DFT results

Calculations on a nanosheet of C3Si5 with PET-OMAD-S (machine-learned potential) (remark: doubtful: the cell and its end members may not have kept one structure) yield a mixing energy relative to isostructural C and Si sheets of 232.4 meV per atom.